At the DFT (PBE) level, the (100) surface of AlN2Sc (space group C2/m) (slab thickness = 13.1 Å) shows a surface formation energy of 1.04 J/m2.
At the DFT (PBE) level, the (001) surface of bcc Fe (space group Im-3m) (9.9 Å film) shows a surface formation energy of 2.55 J/m2. In the lab, Fe (bcc, Im-3m) shows a mean surface energy of 2.1 J/m².
According to DFT (PBEsol), the (11-20) surface of N2WZr (space group P-6m2) (slab thickness = 7.3 Å) has a surface formation energy of 1.15 J/m2.
According to MS2, the (11-20) surface of SrGa2H2 (space group P-3m1) (4.4 Å film) (remark: doubtful: it includes the strain energy of another functional's geometry) has a surface formation energy of 0.90 J/m2.